DFT results

the gas-phase dissociative ionization e⁻ + Ga(NEt2)2 → Ga(NEt2)⁺ + NEt2 + 2 e⁻ was studied in ωB97M-V//ωB97X-D3(BJ) (remark: not checked against measurements), where its 0 K thermochemical limit for the reaction equals 8.14 eV.
Within harmonic transition-state theory on rev-vdW-DF2, the reaction Al(CH3CH(CH2)CH3)3* → Al(CH3CH(CH2)CH3)2* + CH3CH(CH2)CH3* on Al-terminated θ-CuAl2(001) precovered with 15.9 Al per nm² (surface cell area 1.83 nm²) (remark: this method missed its lab check on clean surfaces' barriers; the surface itself rearranges; a bond is so stretched that an adsorbate may be little more than its pieces; an adsorbed state may be short-lived; no saddle was found on the path; may be too fast, as any rise to the separated fragments isn't counted) is found to have a log₁₀ of the forward rate constant kf (s⁻¹) at 200 °C of 13.0, a log₁₀ of the forward rate constant kf (s⁻¹) at 300 °C of 13.1 and a log₁₀ of the forward rate constant kf (s⁻¹) at 400 °C of 13.1.
H at the Σ13(510)[001] symmetric tilt GB in bcc Mo (at interstitial sites, 3.95 atoms nm⁻² of solute) was studied in PBEsol + Landauer transport (remark: the same calculation in r2SCAN missed its lab check on pure metals' clean boundaries; may not be converged), where its solute-induced increase in specific grain boundary resistance equals -0.057 fΩ m², its RA equals 0.503 fΩ m², its R̄ equals 39.0 % and its area-normalised Landauer conductance, G/A equals 0.7756 ×10¹⁵ S/m².
The reaction Si-O + NH3 → Si-NH2 + H-O of one molecule with one Si-O bond in amorphous SiO2 with one OH group to six Si (modelled as Si36O75H6) (at one 1.62 Å bond picked as typical, with the attacked Si bonded to 4 O, and the leaving O to 2 Si at an angle of 137° to the bond, before the molecule comes) was studied in r²SCAN+rVV10 (remark: the glass is a bond-switching model), where its atoms-in-molecules (AIM) charge on the Si undergoing attack equals 3.27 e and its atoms-in-molecules (AIM) net charge of the leaving oxygen equals -1.63 e.
gaseous Ge(O)Me2 (name: dimethyloxogermanium) was studied in binary-encounter-Bethe (BEB) theory on Hartree-Fock orbitals with an ωB97M-V threshold (remark: not checked against measurements), where its total ionization cross section at an incident electron energy of 10 eV equals 0.109 Å², its total ionization cross section at an incident electron energy of 12 eV equals 0.445 Å², its total ionization cross section at an incident electron energy of 15 eV equals 1.33 Å², its total ionization cross section at an incident electron energy of 20 eV equals 3.51 Å², its total ionization cross section at an incident electron energy of 30 eV equals 6.88 Å² and its total ionization cross section at an incident electron energy of 50 eV equals 9.76 Å².
Within r²SCAN+rVV10, a freestanding WSe2 monolayer with adsorbed SF6 (coverage 0.66 × 10¹⁴ cm⁻², molecular state) is found to have a Bader net charge on the adsorbed molecule or its fragments of -0.03 e and a vacuum-level change caused by the adsorbate of -0.03 eV.
Ge in place of one W atom 2.2 Å below the W(110) surface was studied in r²SCAN+rVV10 on rescaled rev-vdW-DF2 geometries (remark: the same calculation in rev-vdW-DF2 missed its lab check on pure metals), where its substitution energy E_sub (Ge on the W site, elemental solid reference states) equals 1.35 eV and its segregation energy ΔE_seg referenced to a like site 4.4 Å beneath the surface (negative values favour this site) equals 0.18 eV.
Within PBE0-D3(BJ) on r²SCAN+rVV10 geometries, one HF molecule in low-k organosilicate glass (SiCOH) with a 2:3 CH3:Si ratio (Si27C18O45H54 supercell) (at one supercell's bottleneck, with a closest H–H contact of 2.10 Å and its centre 1.93 Å from the nearest atom of the empty host) (remark: not checked against measurements; the glass is a bond-switching model; the gas only turns or shifts at the saddle) is found to have a permeation barrier (highest point on the lowest-barrier path through the glass, relative to the free gas) of -0.15 eV and an ETS − E_min for diffusion (TS: highest point of the easiest path through the glass, min: lowest-energy site) of 0.30 eV.